DFT results

compound  space group  case  method  remark  mean electronic relative permittivity  long-wavelength refractive index (mean over directions)
orthorhombic ordered Zn₀.₅Cd₀.₅Ti₂O₅  Amm2  -  DFT (PBEsol)  -  4.171  2.042
orthorhombic W₂MoN₆  C222  at 1.5 GPa  DFT (r2SCAN)  doubtful  10.08  3.174
CsInC2S6  R-3  -  DFT-LDA  doubtful  5.586  2.364
monoclinic PdBaO₃  C2/m  -  DFT (r2SCAN)  -  5.364  2.316